Computed values

Formula	Symmetry	Functional	Result
YCeBr₆	No. 12	DFT-HSE06	computed Eg^dir 4.31 eV
Ti4GeC2Sb	P-6m2	DFT-r2SCAN	average volume of titanium atoms by Bader partitioning 9.5 Å³; average volume of germanium atoms by Bader partitioning 22.3 Å³; average volume of carbon atoms by Bader partitioning 13.7 Å³; average volume of antimony atoms by Bader partitioning 25.2 Å³